Calculations on Zn2CuGaS4 (space group I-42m) with PBEsol yield a hole effective mass (harmonic mean over directions) of 0.424 m0, a G_VRH of 36.20 GPa, an E_Hill of 94.83 GPa, a C11 of 112.4 GPa, a C12 of 68.13 GPa and a C13 of 68.40 GPa. With r2SCAN+SOC, we obtain for a neutral S antisite on the Se site (site 2 of 7) in Pt2Ti2SSe7 (space group P3m1, No. 156) (periodic cell with 36 atoms) a density of electronic states g(E) within roughly 0.4 eV on either side of the Fermi level of 0.320 states/eV per atom.